BaSbSc (P4/nmm, No. 129) / WC / mean atomic volume: 32.3 Å^3/atom
Pt2SSe2Te (P3m1, No. 156) / r2SCAN+rVV10 / mean atomic volume: 21.5 Å^3/atom
MgN2V (R-3m, No. 166) / DFT-r2SCAN / mean atomic volume: 9.1 Å^3/atom
Y2HfTiN2O4 (C2) / DFT-PBEsol / mean atomic volume: 12.1 Å^3/atom